Computed values

compound & symmetry & theory & remark & result \\
\hline
Mn5Si3-type Y5Si3 & - & r2SCAN+rVV10 & - & signed spin polarisation of the current (majority +, minority −) 0.0 %; rms electron velocity at the Fermi level 2.28 10⁵ m/s; ωp,min over all directions 1.67 eV; resistivity–MFP product 42.7 10⁻¹⁶ Ω m²; best-axis ρλ product 35.3 10⁻¹⁶ Ω m²; (ρλ)_max (worst axis) 47.8 10⁻¹⁶ Ω m² \\
Au1 Na1 Se1 & No. 62 & DD-r2SCANH with spin-orbit coupling & - & Eg^dir − Eg (DD-r2SCANH) 0.19 eV \\
Ge3 Na1 P3 & No. 26 & r²SCAN & - & density 3.48 g/cm3; ΔE vs. competing phases -20 meV/atom; E_coh per atom 3.49 eV atom⁻¹ \\
Ag1 F6 Sc1 & No. 14 & the Bethe-Salpeter equation (on r2SCAN's bands) & - & lowest singlet exciton binding energy from the Bethe–Salpeter equation 1.583 eV; splitting between the lowest singlet exciton and the first bright exciton 601 meV; total oscillator strength of the lowest bright exciton 0.79 per nm³; f_osc (first bright exciton, optimal polarization) 2.4 per nm³; E(S1) − E(T1) 518.4 meV \\
Mg3 Sb2 & No. 164 & r²SCAN & - & high-frequency dielectric constant 11.26 \\
Al1 Co1 Zr1 & No. 63 & PBE, from the Fermi surface & - & ⟨ωp⟩ 3.18 eV \\
C1 Cr3 Zn2 & No. 213 & r²SCAN & - & rms electron velocity at the Fermi level 1.81 10⁵ m/s \\
Ac1 Pd1 & No. 63 & isotropic Eliashberg theory in PBEsol & - & isotropic Eliashberg Tc 0.0 K \\
Mg1 O6 Pb2 W1 & No. 146 & r²SCAN & - & magnetic moment per atom 0.00 μB per atom \\
La1 Nb1 O6 Ra2 & No. 12 & r²SCAN & - & density 7.73 g/cm3; ΔE vs. competing phases -31 meV/atom; E_coh per atom 6.27 eV atom⁻¹ \\
Ir1 S2 & No. 205 & r²SCAN & the magnetic order is undecided & magnetic moment per atom 0.22 μB per atom \\
Ag1 I2 & No. 166 & r2SCAN+rVV10 & - & cell volume per atom 39.7 A^3/atom \\